DFT results

We ran r2SCANh on La8Ti7IrNb7WO48 [P1, triclinic] and found that its computed band gap in the presence of spin-orbit coupling is 1.58 eV and its formation energy ΔE_cp relative to the most competing phases is 13 meV per atom.
We ran r2SCANh on Y4Ta12O35S [Pm, monoclinic] and found that its computed band gap in the presence of spin-orbit coupling is 3.03 eV, its mass per unit volume is 8.00 g/cc and its formation energy ΔE_cp relative to the most competing phases is 30 meV per atom.